Crystal  Space group  System  Functional  Remark  ΔE relative to the P-6m2 ordered structure (30% unlike pairs) [meV per atom]
ScTaSbP  No. 187  P-6m2 order with 5% unlike pairs  MACE-MPA-0 (machine-learned potential)  -  8.050
WSSe  No. 156  -  rev-vdW-DF2  doubtful: it includes the strain energy of another functional's geometry  -4.371
Ga2TeSe  No. 156  -  LDA  doubtful: it includes the strain energy of another functional's geometry  0.019
NbSTe  No. 156  P3m1 order with 20% unlike pairs  PET-MAD-S 1.6 (machine-learned potential)  doubtful: it includes the strain energy of another functional's geometry  -2.269
TaPI  No. 156  -  r2SCAN+rVV10  doubtful: it includes the strain energy of another functional's geometry  -178.2
VSeTe  No. 164  P-3m1 order with 25% unlike pairs  PET-OMat-S (machine-learned potential)  doubtful: it includes the strain energy of another functional's geometry  -18.99
MoSSe  No. 164  P-3m1 order with 10% unlike pairs  LDA  doubtful: it includes the strain energy of another functional's geometry  -2.581